Computed values

compound & symmetry & system & method & E$_{surf}$ [J/m2] \\
\hline
ordered Mg$_{0.75}$Zn$_{0.25}$Se(120) surface & Pmn2$_1$ & - & DFT (r2SCAN) & 0.45 \\
Sc6Se2S & P21/c & (10-3) surface & DFT (r2SCAN) & 1.07 \\